With r2SCAN+rVV10, we obtain for Sn5Te6 (R-3m, no. 166) a bulk modulus of 36 GPa.
With r2SCAN+rVV10, we obtain for C6H18B3Cl6N3Si3 (R3c, no. 161) a bulk modulus of 10 GPa.
Calculations on ordered Mg1.5Zn0.5Au (Cmmm, no. 65) with DFT (r2SCAN) yield a bulk modulus of 79 GPa.
With DFT (r2SCAN), we obtain for Ti3Co2In3 (P-62m, no. 189) a bulk modulus of 122 GPa.